hydroxylated α-Al2O3(0001) (5.1 terminal OH/nm², 5.1 bridging OH/nm²), C atom (bonded to 2 C and N) of intact adsorbed aniline, adsorbate coverage of 0.73 per nm² by r2SCAN ΔSCF on r2SCAN+rVV10 geometries (remark: at best metastable, as a reacted form is lower; a bond of the surface opens) → C 1s binding energy (referenced to the vacuum level of the adsorbate-free surface, calibrated to one measured line) 292.25 eV
bare (111)-oriented platinum surface, C atom (in C2H6N; bonded to 3 H and N; one of 2 alike) of the adsorbed product of the step Ti(NMe2)4 → Ti(NMe2)3* + NMe2*, adsorbate coverage of 0.94 per nm² by RPBE ΔSCF on r2SCAN+rVV10 geometries (remark: its lab check passed, but had no case like this; the program warned about the relaxation's electronic state; the product may have lower forms) → C 1s binding energy (referenced to the Fermi level, calibrated to one measured line) 285.00 eV
bare diamond(100), with symmetric dimers (2×1), surface C atom (bonded to H and 3 C; 0.1 Å above the adsorbate-free surface's top heavy atom) beside reacted Hf(NMe2)4 (split into C8H23HfN4 (on C) and H (on C)), coverage 0.99 per nm² by PBEsol ΔSCF on r2SCAN+rVV10 geometries (remark: its lab check passed, but had no case like this; other products may be lower) → C 1s binding energy (referenced to the vacuum level of the adsorbate-free surface, calibrated to one measured line) 290.32 eV, C 1s core-level shift with respect to the substrate line -0.74 eV
silylated SiO2 (α-cristobalite, (101) face) with 2.4 –OSi(CH₃)₃ and 2.4 residual OH per nm², C atom (in a molecule with no bond to the surface; bonded to 3 H and C) of intact adsorbed Si(nPr)(OMe)3, adsorbate coverage of 0.61 per nm² by PBEsol ΔSCF on r2SCAN+rVV10 geometries (remark: its lab check passed, but had no case like this; one of several forms of this termination) → C 1s binding energy (referenced to the vacuum level of the adsorbate-free surface, calibrated to one measured line) 290.08 eV
bare (111)-oriented copper surface, C atom (in C4H12N2Ti; bonded to 3 H and N; C-N 1.44 Å; one of 3 alike) of the adsorbed product of the step Ti(NMe2)3* → Ti(NMe2)2* + NMe2* (earlier: Ti(NMe2)4 dissociates at its bond to NMe2), adsorbate coverage of 1.14 per nm² by r2SCAN ΔSCF on r2SCAN+rVV10 geometries (remark: its lab check passed, but had no case like this; the product may have lower forms) → C 1s binding energy (referenced to the Fermi level, calibrated to one measured line) 285.78 eV
hydroxylated hexagonal La2O3(0001) surface at a coverage of 10.0 OH nm⁻², C atom (bonded to H and 2 O, and to O of the surface) of intact adsorbed HCOOH, adsorbate coverage of 0.83 per nm² by HSE06 ΔSCF on r2SCAN+rVV10 geometries (remark: its lab check passed, but had no case like this; one of several forms of this termination; the surface is metastable, as it has a lower form; at best metastable, as a reacted form is lower; a bond of the surface opens; a little less sure, as it converged slowly) → C 1s binding energy (referenced to the vacuum level of the adsorbate-free surface, calibrated to one measured line) 292.89 eV
clean 4H-SiC (11-20), surface C atom (bonded to H and 3 Si; level with the adsorbate-free surface's top heavy atom) beside reacted EtSH (split into C2H5S (on Si) and H (on C)), adsorbate coverage of 0.93 per nm² by PBEsol ΔSCF on r2SCAN+rVV10 geometries (remark: its lab check passed, but had no case like this; other products may be lower) → C 1s binding energy (referenced to the vacuum level of the adsorbate-free surface, calibrated to one measured line) 288.70 eV, C 1s core-level shift with respect to the substrate line 0.60 eV
bare (111)-oriented iridium surface, C atom (bonded to 3 H and C; one of 4 alike) of intact adsorbed Hf(NEtMe)4, adsorbate coverage of 0.63 per nm² by RPBE ΔSCF on r2SCAN+rVV10 geometries (remark: its lab check passed, but had no case like this; the hole is probably overscreened in this small cell; a charge-transfer final state, so the main line may lie higher) → C 1s binding energy (referenced to the Fermi level, calibrated to one measured line) 285.15 eV
clean AlN(10-10) surface, C atom (in C4F3; bonded to F and C, and to N of the surface) of reacted hexafluorobutadiene (split into 3 × F (on Al) and C4F3 (on Al and N)), adsorbate coverage of 1.08 per nm² by PBEsol ΔSCF on r2SCAN+rVV10 geometries (remark: its lab check passed, but had no case like this; other products may be lower; less sure, as electrons probably drifted into a level that the hole pulls down) → C 1s binding energy (referenced to the vacuum level of the adsorbate-free surface, calibrated to one measured line) 293.18 eV
clean TiN(100) surface, C atom (in C6H18N3Zr; bonded to 3 H and N; one of 6 alike) of the adsorbed product of the step Zr(NMe2)4 → Zr(NMe2)3* + NMe2*, adsorbate coverage of 0.86 per nm² by PBEsol ΔSCF on r2SCAN+rVV10 geometries (remark: its lab check passed, but had no case like this; the program warned about the relaxation's electronic state; the product may have lower forms; the hole is probably overscreened in this small cell) → C 1s binding energy (referenced to the Fermi level, calibrated to one measured line) 286.40 eV
Si0.5Ge0.5(100)-(2×1):H with one H per dimer atom, C atom (in C4H12NSi; bonded to 3 H and C; one of 2 alike) of the adsorbed product of the step Si-H* + SiH2(NEt2)2 → Si-SiH2(NEt2)* + HNEt2, adsorbate coverage of 0.82 per nm² by r2SCAN ΔSCF on r2SCAN+rVV10 geometries (remark: its lab check passed, but had no case like this; one random arrangement of the alloy; the product may have lower forms) → C 1s binding energy (referenced to the vacuum level of the adsorbate-free surface, calibrated to one measured line) 289.42 eV
HfO2(001) (monoclinic, clean surface), C atom (bonded to 3 H and Al; C-Al 1.98 Å) of intact adsorbed AlMe3, adsorbate coverage of 0.95 per nm² by HSE06 ΔSCF on r2SCAN+rVV10 geometries (remark: its lab check passed, but had no case like this; the surface is metastable, as it has a lower form; at best metastable, as a reacted form is lower) → C 1s binding energy (referenced to the vacuum level of the adsorbate-free surface, calibrated to one measured line) 288.59 eV
unpassivated Si(111) surface in the 2×2 adatom–rest-atom structure, C atom (in C5H7O2; bonded to O and 2 C; one of 2 alike) of reacted acetylacetone (enol) (split into C5H7O2 (on Si) and H (on Si)), adsorbate coverage of 0.65 per nm² by r2SCAN ΔSCF on r2SCAN+rVV10 geometries (remark: the real surface's full reconstruction is left out; other products may be lower; less sure, as electrons probably drifted into a level that the hole pulls down) → C 1s binding energy (referenced to the vacuum level of the adsorbate-free surface, calibrated to one measured line) 291.07 eV
(0001) face of beta-Si3N4 bearing 6.0 NH2 and 6.0 NH species per square nanometre, C atom (in a molecule with no bond to the surface; bonded to 3 H and N; one of 4 alike) of intact adsorbed Hf(NEtMe)4, adsorbate coverage of 0.67 per nm² by PBEsol ΔSCF on r2SCAN+rVV10 geometries (remark: its lab check passed, but had no case like this) → C 1s binding energy (referenced to the vacuum level of the adsorbate-free surface, calibrated to one measured line) 289.56 eV
bare wurtzite ZnO(10-10) surface, C atom (in C2H5; bonded to 3 H and C) of the adsorbed product of the step ZnEt2 → ZnEt* + Et*, adsorbate coverage of 0.75 per nm² by HSE06 ΔSCF on r2SCAN+rVV10 geometries (remark: its lab check passed, but had no case like this; the product may have lower forms) → C 1s binding energy (referenced to the vacuum level of the adsorbate-free surface, calibrated to one measured line) 289.35 eV
hydroxylated bixbyite In2O3(111) substrate with 3.4 × 10¹⁴ bridging OH groups/cm², C atom (in C2H3O2; bonded to 2 O and C) of the adsorbed product of the step OH* + AcOH → OAc* + H2O, adsorbate coverage of 0.56 per nm² by PBEsol ΔSCF on r2SCAN+rVV10 geometries (remark: the product may have lower forms; less sure, as electrons probably drifted into a level that the hole pulls down) → C 1s binding energy (referenced to the vacuum level of the adsorbate-free surface, calibrated to one measured line) 292.84 eV
Ru(0001) surface with a 1/4 ML p(2×2) oxygen adlayer in hcp hollow sites, C atom (in C8H20N2Si; bonded to 3 H and C; C-C 1.53 Å; one of 5 alike) of reacted SiH2(NHtBu)2 (split into C8H20N2Si (on O and Ru) and 2 × H (on Ru)), adsorbate coverage of 0.57 per nm² by RPBE ΔSCF on r2SCAN+rVV10 geometries (remark: its lab check passed, but had no case like this; other products may be lower) → C 1s binding energy (referenced to the Fermi level, calibrated to one measured line) 284.60 eV
ZrO2(-111) (monoclinic, clean surface), C atom (in C12H29N3Ta; bonded to 3 H and C; C-C 1.52 Å; one of 6 alike) of reacted Ta(NtBu)(NEt2)3 (split into C12H29N3Ta (on O and Zr) and C4H10N (on Zr)), adsorbate coverage of 0.56 per nm² by HSE06 ΔSCF on r2SCAN+rVV10 geometries (remark: its lab check passed, but had no case like this; other products may be lower) → C 1s binding energy (referenced to the vacuum level of the adsorbate-free surface, calibrated to one measured line) 290.43 eV
bare Cu2O(111), C atom (in CH3; bonded to 3 H, and to O of the surface) of reacted AlMe2Cl (split into CH3AlCl (on Cu and O) and CH3O (with O from the slab, with no bond to the surface)), coverage 0.81 per nm² by r2SCAN ΔSCF on r2SCAN+rVV10 geometries (remark: its lab check passed, but had no case like this; another termination may be more stable; the surface is metastable, as it has a lower form; other products may be lower; less sure, as electrons probably drifted into a level that the hole pulls down) → C 1s binding energy (referenced to the vacuum level of the adsorbate-free surface, calibrated to one measured line) 291.68 eV
bare (111)-oriented palladium surface, C atom (bonded to 3 H and C; one of 2 alike) of intact adsorbed iPrOH, adsorbate coverage of 0.95 per nm² by r2SCAN ΔSCF on r2SCAN+rVV10 geometries → C 1s binding energy (referenced to the Fermi level, calibrated to one measured line) 284.28 eV
clean (010)-oriented NiSi surface (Pnma convention, b shorter than a and c), C atom (bonded to 3 H and C; 3.8 Å above the adsorbate-free surface's top heavy atom; one of 2 alike) of intact adsorbed SiH2(NEt2)2, adsorbate coverage of 0.44 per nm² by PBEsol ΔSCF on r2SCAN+rVV10 geometries (remark: its lab check passed, but had no case like this; the thin slab distorts; the surface is metastable, as it has a lower form) → C 1s binding energy (referenced to the Fermi level, calibrated to one measured line) 284.82 eV
TiSi2(001) (Strukturbericht C54, clean surface), C atom (bonded to 2 Si and 3 Ti of the surface) of reacted CF (split into C (on Si and Ti) and F (on Ti)), adsorbate coverage of 0.64 per nm² by RPBE ΔSCF on r2SCAN+rVV10 geometries (remark: its lab check passed, but had no case like this; the thin slab distorts; the surface is metastable, as it has a lower form; other products may be lower) → C 1s binding energy (referenced to the Fermi level, calibrated to one measured line) 282.72 eV
TiO2(110) (rutile, clean surface), C atom (in CH3; bonded to 3 H, and to Ti of the surface) of the adsorbed product of the step InMe3 → InMe2* + Me*, adsorbate coverage of 0.87 per nm² by r2SCAN ΔSCF on r2SCAN+rVV10 geometries (remark: its lab check passed, but had no case like this; the product may have lower forms) → C 1s binding energy (referenced to the vacuum level of the adsorbate-free surface, calibrated to one measured line) 288.54 eV
clean NiAl(110) surface, C atom (bonded to H and 2 C; one of 5 alike) of intact adsorbed phenol, adsorbate coverage of 1.08 per nm² by RPBE ΔSCF on r2SCAN+rVV10 geometries (remark: its lab check passed, but had no case like this) → C 1s binding energy (referenced to the Fermi level, calibrated to one measured line) 284.57 eV